Simulation summary

Calculations on Sc$_2$HfWOs$_4$ in R$\bar{3}$m with DFT-r2SCAN yield a volume of 16 Å³/atom.
With r2SCAN+rVV10, we obtain for Zn4Sb5I in I-4 a net magnetic moment of 0.0 μB/atom.
Calculations on a (01$\bar{1}$2)-oriented Ho$_2$ScHfRe$_6$Os$_2$ surface in P3m1 with DFT-PBEsol yield a surface energy of 2.7 J/m2.
With DFT-r2SCAN, we obtain for LaTmO$_2$Te in I4mm a formation energy of -3.3 eV/atom.
With DFT-r2SCAN, we obtain for ZrWGe$_4$ in P6$_4$22 a volume of 16 Å³/atom.
With DFT-r2SCAN, we obtain for CaMgS$_2$ in Pmma a bulk modulus of 69 GPa.
With DFT-r2SCAN, we obtain for LiHg2InS4 in I-4 a binding energy of a hydrogen-like donor of 14.8 meV, an orbital radius of a hydrogen-like donor of 35.7 Å and a static permittivity that screens a point charge of 13.7.
Calculations on Hg3Ge20Si3 in Pm-3n with DFT-r2SCAN yield a shear modulus of 48 GPa and a Young's modulus of 117 GPa.
With r2SCAN+rVV10, we obtain for TlRhS$_2$ in R$\bar{3}$m a shear modulus of 30 GPa and a Young's modulus of 79 GPa.
With DFT-r2SCAN, we obtain for a (110)-oriented Ag$_3$Ge$_2$Si$_3$P$_6$ surface in I$\bar{4}$3m a work function of 4.6 eV.
Calculations on the (0001) surface of ZnWN2 in P63/mmc with DFT-r2SCAN (remark: may be polar) yield a surface energy of 1.9 J/m2.
With r2SCAN+rVV10, we obtain for Mg$_3$ZnTe$_4$ in P$\bar{4}$3m a shear modulus of 15 GPa and a Young's modulus of 40 GPa.